Q: What does DFT-PBE give for a (11-20)-oriented LaRu3B2 surface in P6/mmm, no. 191?
A: The work function is 3.85 eV.